Calculations on a 4-atom Zn cluster on bare Ge(100), with buckled dimers (p(2×2)) (lowest flat-lying form) with r2SCAN+rVV10 (remark: may include a change of the surface itself) yield a shortest intracluster Zn–Zn distance of 2.49 Å, a d_min to surface Ge of 2.43 Å, a net Bader charge of the cluster of 0.83 e, a cluster-projected net spin moment, Hirshfeld scheme of 0.0 μ_B and an E_adh (vs. isolated cluster at its as-adsorbed geometry, positive if bound) of 5.15 eV.
With r2SCAN+rVV10, we obtain for Zn 3-atom cluster supported on TiN(111) with a complete O layer occupying the next layer of N sites (lowest-energy flat-lying configuration) (remark: an idealized termination; the flat form isn't level) a shortest intracluster Zn–Zn distance of 2.32 Å, a d_min to surface O of 1.91 Å, a net Bader charge of the cluster of 1.51 e, a cluster-projected net spin moment, Hirshfeld scheme of 0.0 μ_B and an E_adh (vs. isolated cluster at its as-adsorbed geometry, positive if bound) of 3.10 eV.